Simulation summary

crystal	symmetry	system	functional	cell volume per atom [Å³ per atom]
orthorhombic Sr$_2$NiSi$_3$	Pmm2	-	r2SCAN+rVV10	22
orthorhombic ordered Ta$_{0.5}$Nb$_{0.5}$P	Pmm2	-1.5% biaxial strain in the (010) plane	GGA-PBEsol	15